Simulation summary

| crystal | case | method | remark | energy of segregation from the slab's innermost layers (negative when energetically favourable) [eV per La] |
|---|---|---|---|---|
| free-standing (101) slab of tetragonal (P42/nmc) HfO2 with 6 cation layers | indexed on a 3.6 × 3.6 × 5.2 Å cell, with 2 H2O taken up on each face, doped with 1 La for Hf and 1 interstitial H per 45 Å² cell, dopants in the second cation layer at the face with the lower vacuum level before doping | LDA on r²SCAN+rVV10 geometries | the same calculation in r2SCAN+rVV10 missed its lab check; the doped film is only metastable | 0.333 |